{"compound": "Na3Ba2SrAsSb2", "space_group": "No. 38", "method": "mBJ", "calculated energy gap [eV]": 1.46}
{"compound": "SrCaU2O8 (strontium calcium uranium oxide)", "space_group": "No. 10", "system": "point defect N_O (site 2 of 4), 1 of 16 replaced", "method": "DFT-PBEsol", "a [angstrom]": 6.456, "b [angstrom]": 3.862, "cell length c [angstrom]": 6.716, "average distance from the dopant site to its 10 nearest neighbors [angstrom]": 2.491, "relative change in mean atomic volume [%]": 0.619}
{"compound": "ScAlTe3", "space_group": "R-3", "method": "DFT-r2SCAN", "elastic tensor component C44 [GPa]": 19.75, "ΔE_mix vs. R-3 Sc2Te3 and R-3 Al2Te3 [meV/atom]": 40.37, "νH": 0.262, "longitudinal acoustic velocity (polycrystalline average) [km/s]": 3.663, "shear sound speed (polycrystalline) [km/s]": 2.081, "θD^el [K]": 225.0}
{"compound": "Zn2ZrF8", "space_group": "C2/m", "system": "(001) surface, 8.5 Å film", "method": "DFT-HSE06", "ionization potential (IP) [eV]": 9.87}
{"compound": "Ir3Co4 intermetallic", "space_group": "No. 166", "method": "SevenNet-l3i5 (machine-learned potential)", "K0 [GPa]": 282}
{"compound": "MgHfPd2 intermetallic", "space_group": "No. 65", "method": "optB86b-vdW", "calculated energy gap [eV]": 0.00}
{"compound": "CdHgZn6Te7Se", "space_group": "No. 8", "method": "MACE-MPA-0 (machine-learned potential)", "E_f [eV/atom]": -0.46}
{"compound": "Cs2AlH4F", "space_group": "No. 123", "method": "DFT-PBEsol", "E_f [eV/atom]": -0.86}
{"compound": "SrIrZnO5 (strontium iridium zinc oxide)", "space_group": "No. 15", "system": "point defect Cd_Zn, 1 of 4 replaced", "method": "DFT-PBEsol", "remark": "doubtful", "substitutional energy [eV]": 1.38}
{"compound": "Ta5As2P3", "space_group": "P-6m2", "system": "Ge substituting for As, 1 in 6", "method": "DFT-PBEsol", "DOS within ~0.4 eV of EF [states/eV per atom]": 0.327}
{"compound": "LaPtAuGa2 intermetallic", "space_group": "No. 129", "system": "(110) surface, 8.7-Å-thick slab", "method": "DFT (LDA)", "work function [eV]": 4.19}
{"compound": "mullite-type Bi2Fe4O9", "system": "point defect As_Bi, 1 of 4 replaced", "method": "DFT-PBEsol", "remark": "not the ground state; doubtful: the moment doesn't fit the electron count, so bands are partly filled on this k-mesh", "DOS within ~0.4 eV of EF [states/eV per atom]": 0.416, "spin polarisation of the electronic states near the Fermi level [%]": -32.87, "total spin magnetic moment of the cell [μ_B]": 12.45, "highest spin moment of any atom [μ_B]": 3.446}
{"compound": "Y6FeSn2 intermetallic", "space_group": "No. 189", "system": "(10-10) surface, 13.9-Å-thick slab", "method": "DFT-PBEsol", "DOS within ~0.2 eV of EF [states/eV per atom]": 1.008, "spin polarisation of the electronic states near the Fermi level [%]": 1.78, "highest spin moment of any atom [μ_B]": 1.228}
{"compound": "La4Cu2O (lanthanum copper oxide)", "space_group": "No. 139", "system": "(100) surface, 4.9-Å-thick slab", "method": "HISS", "calculated energy gap [eV]": 0.00}
{"compound": "In2GaAlTe4 (indium gallium aluminum telluride)", "space_group": "No. 5", "system": "(100) surface, 17.6-Å-thick slab", "method": "HISS", "electron affinity χ [eV]": 3.99}
{"compound": "RbK3Na2As2 (rubidium potassium sodium arsenide)", "space_group": "No. 156", "method": "HLE16", "remark": "doubtful", "average electronic part of the relative permittivity": 5.177, "polarization-averaged long-wavelength refractive index": 2.275}